Calculated properties

formula, symmetry, method, result
YMgGe, #189, DFT (r2SCAN), crystal density 4.66 g/cm3; decomposition energy (negative if stable) 79 meV/atom; cohesive energy E_c 3.91 eV atom⁻¹; electronic DOS g(E_F) 0.30 per eV per atom
AlNbO3, #29, DFT (r2SCAN), total magnetic moment per atom 0.0 μB/atom